Simulation summary

DFT (PBE) gives tetragonal Mn₂RhSn (I4̄m2, no. 119) a ρ_calc of 9.05 g/cm^3, an E_hull (compound itself excluded from the hull) of 96 meV per atom, an atomisation energy per atom of 4.32 eV/atom and a Fermi-level density of states of 0.74 per eV per atom. HSE06 hybrid DFT predicts that NaLaS₄ (C2, no. 5) has a computed smallest direct band-gap energy Eg,dir of 2.65 eV. r2SCAN+U gives CrB₃O₆ (P6₃/m, no. 176) a volume per atom of 11.0 A^3/atom. r2SCAN meta-GGA gives Mn₂Au (P6₂22, no. 180) a ρ_calc of 10.81 g/cm^3, an atomisation energy per atom of 3.59 eV/atom and a Fermi-level density of states of 0.333 per eV per atom. r2SCAN meta-GGA gives BaP₃ (C2/m, no. 12) a computed bandgap energy of 0.14 eV. r2SCAN meta-GGA predicts that NaBaPt₂As₂ (P3̄m1, no. 164) has a volume per atom of 23.7 A^3/atom. DFT (PBE) predicts that Li₄BO₂I₃ (Cm, no. 8) has a ρ_calc of 2.98 g/cm^3, an E_hull (compound itself excluded from the hull) of 52 meV per atom and an atomisation energy per atom of 3.93 eV/atom. PET-MAD, harmonic (on a structure that the potential relaxed and DFT didn't) predicts that Sb₃AsTe₃ (R3m, no. 160) has a lowest Γ-point optical phonon frequency from a machine-learned potential (negative if imaginary) of 9 1/cm, a ML-potential frequency of the top Gamma-point phonon excluding the LO shift of 172 1/cm, a phonon ω_min over cell-doubling q (ML potential, < 0 if imaginary) of 8 1/cm, a largest imaginary phonon frequency from a machine-learning potential (given as negative, 0 if none) of 0 1/cm, a MLIP maximum phonon frequency of 173 1/cm and an average phonon frequency from a machine-learning interatomic potential of 90 1/cm. DFT (PBE) predicts that V₃Mn₃B₂C (P6̄2m, no. 189) has a G of 204.7 GPa. HSE06+D3 predicts that Bi2TiO4Cl2 (I4/mmm) has a volume per atom of 16.3 A^3/atom. HSE06 hybrid DFT gives K₅AuAs₂ (P6₃/mmc, no. 194) a computed bandgap energy of 1.00 eV. r2SCAN meta-GGA predicts that beryllium diboride (Cmcm, no. 63) has a volume per atom of 7.7 A^3/atom. r2SCAN meta-GGA predicts that MnCoSb (Pnma, no. 62) has a total magnetic moment per atom of 1.67 Bohr magnetons per atom. Measurements on MnCoSb (Fm-3m superstructure of C1b) find a saturation moment per atom of 1.27 μB (stoichiometric bulk sample). r2SCAN meta-GGA gives Ca₄MnO₅ (R3̄m, no. 166) a total magnetic moment per atom of 0.00 Bohr magnetons per atom. r2SCAN+U gives CaLaFeO₄ (Aem2, no. 39) a ρ_calc of 5.40 g/cm^3 and an E_hull (compound itself excluded from the hull) of 50 meV per atom. r2SCAN meta-GGA predicts that BaRh₂AsP (P4/nmm, no. 129) has a ρ_calc of 7.24 g/cm^3, an atomisation energy per atom of 4.85 eV/atom and a Fermi-level density of states of 0.67 per eV per atom. r2SCAN+rVV10 predicts that TiOsS2I2 (Imm2) has an E_f of -0.74 eV/atom. r2SCAN+U gives CuMn₁₂Cl₂₆ (P1̄, no. 2) a ρ_calc of 3.04 g/cm^3 and an E_hull (compound itself excluded from the hull) of 19 meV per atom. HSE06 hybrid DFT predicts that K2O (Pnma) has a computed smallest direct band-gap energy Eg,dir of 3.67 eV. r2SCAN+rVV10 gives BaSbO₂(OH)₃ (P1̄, no. 2) a K0 of 54 GPa. r2SCAN meta-GGA gives LaPtBiSb (P4/nmm, no. 129) a total magnetic moment per atom of 0.00 Bohr magnetons per atom. DFT (PBE) predicts that LaRuAsO (P4/nmm, no. 129) has a computed bandgap energy of 0.00 eV. HSE06 hybrid DFT predicts that lutetium hafnate (P1, no. 1) has a computed bandgap energy of 5.54 eV. r2SCAN meta-GGA predicts that LuMn₂S₄ (Fd3̄m, no. 227) has a total magnetic moment per atom of 1.29 Bohr magnetons per atom.